DFT results

monoclinic HfO2 [P21/c], Ir on Hf's site, charge +2, spin 3/2, about C1 symmetry, nucleus: Ir with 6 O at 1.86 to 2.01 Å, part of the defect and with the most spin by PBEsol on HSE06 geometries (remark: transition-metal guests' couplings missed their lab check; the ground state is unsure; much of the isotropic part may be the PAW potential's error; the PAW potential made test molecules' isotropic parts too large; the orbital term is left out, and may be large; the isotropic part lacks core polarization) -> isotropic hyperfine constant a_iso of iridium-193 -42.1 MHz
rutile GeO2 [P42/mnm], Ir on Ge's site, charge 0, spin 1/2, about D2h symmetry, nucleus: Ir with 6 O at 1.94 to 1.97 Å, part of the defect and with the most spin by DD-PBE0 on HSE06 geometries (remark: transition-metal guests' couplings missed their lab check; much of the isotropic part may be the PAW potential's error; the PAW potential made test molecules' isotropic parts too large; the orbital term is left out, and may be large; the isotropic part lacks core polarization) -> isotropic hyperfine constant a_iso of iridium-193 -82.3 MHz
beta-Si3N4 [P63/m], interstitial Ir, charge 0, spin 1/2, about C1 symmetry, nucleus: Ir with 3 N at 2.23 to 2.43 Å and 1 Si at 2.34 Å, part of the defect and with the most spin by DD-PBE0 on HSE06 geometries (remark: transition-metal guests' couplings missed their lab check; much of the isotropic part may be the PAW potential's error; the PAW potential made test molecules' isotropic parts too large; the orbital term is left out, and may be large; the isotropic part lacks core polarization) -> isotropic hyperfine constant a_iso of iridium-193 105 MHz
zinc-blende SiGe [F-43m], Ir_Si center, an ordered alloy, charge 0, spin 1/2, about C3v symmetry, nucleus: Ir with 4 Ge at 2.38 to 2.39 Å, part of the defect and with the most spin by PBEsol on HSE06 geometries (remark: transition-metal guests' couplings missed their lab check; much of the isotropic part may be the PAW potential's error; the PAW potential made test molecules' isotropic parts too large; the orbital term is left out, and may be large; the isotropic part lacks core polarization) -> isotropic hyperfine constant a_iso of iridium-193 0.08 MHz